[r2SCAN+rVV10 with HSE06 band edges] graphite/single-layer InSe contact (remark: this method failed a lab check: a barrier's change between two contacts, against spectra): electron barrier = 0.391 eV, hole barrier = 2.02 eV
[r2SCAN+rVV10 with HSE06 band edges] NaCl-type PaN(110) contact on cubic InAs(110) (remark: this method failed a lab check: a barrier's change between two metals on one substrate): electron barrier = -0.371 eV, hole barrier = 0.662 eV
[r2SCAN+rVV10 with HSE06 band edges] NiAl(110) on a polar orthorhombic hafnia-type ZrO2(110) substrate: electron barrier = 1.73 eV
[r2SCAN+rVV10 with HSE06 band edges] NiAl(110)/single-layer GaTe contact (remark: this method failed a lab check: a barrier's change between two contacts, against spectra): electron barrier = 0.473 eV, hole barrier = 1.65 eV
[r2SCAN+rVV10 with HSE06 band edges] Mn5Si3-type Ti5Si3(10-10) contact on columbite-type CaNb2O6(010) (remark: this method failed a lab check: a barrier's change between two metals on one substrate): electron barrier = 0.725 eV, hole barrier = 4.56 eV
[r2SCAN+rVV10 with HSE06 band edges] 3C-Ag(100) contact on t-ZrO2(001) (remark: this method failed a lab check: a barrier's change between two metals on one substrate): electron barrier = 0.989 eV, hole barrier = 4.70 eV
[r2SCAN+rVV10 with HSE06 band edges] Fm-3m Cu(111) on P63/m Sr3GaN3(0001) (remark: this method failed a lab check: a barrier's change between two metals on one substrate): electron barrier = -0.251 eV, hole barrier = 1.67 eV
[r2SCAN+rVV10 with HSE06 band edges] I4/mmm WSi2(001) on Pmn21 Cu2HgSiSe4(010) (remark: this method failed a lab check: a barrier's change between two metals on one substrate): electron barrier = 0.0292 eV, hole barrier = 1.01 eV